WC gives Co3Mn2Sn in No. 164 (on the lattice of Mn2Co3Ge) a density of states within about 0.2 eV of the Fermi level of 0.305 states/eV per atom, a spin polarisation near the Fermi level of 99.29 % and a largest spin moment on one atom of 2.840 μB. r2SCAN+D3(BJ) predicts that C4H3Cl2NS in No. 14 (at 1.5 GPa) has a longest distance from N to its first shell of neighbours of 1.367 Å and a change in volume of -9.458 %. MS-PBEl predicts that Al3AsInN3 in No. 8 has a density of states within about 0.2 eV of the Fermi level of 0.173 states/eV per atom. DFT (PBEsol) predicts that BaLuO8P2 in No. 164 (at 8 GPa) has a density of states within about 0.4 eV of the Fermi level of 0.711 states/eV per atom. DFT (PBEsol) predicts that Ag2CoCu3Sn2 in No. 6 (at 8 GPa) has a density of states within about 0.2 eV of the Fermi level of 0.482 states/eV per atom. HLE17 gives CSe2 in P42/mnm (at 3 GPa) an electron effective mass of 1.04 electron masses. AM05 gives CuLiMgSSiTe3 in No. 1 a theoretical smallest direct gap of 1.194 eV. vdW-DF-cx gives CaIr3NbTa in No. 139 (remark: doubtful: it includes the strain energy of another functional's geometry) a formation energy of -0.44 eV per atom.